Calculated properties

With GGA-PBEsol, we obtain for trigonal Mo$_7$RhNi$_2$ in No. 156 a near-Fermi-level density of states (DOS, window half-width ≈ 0.2 eV) of 1.018 states/eV per atom.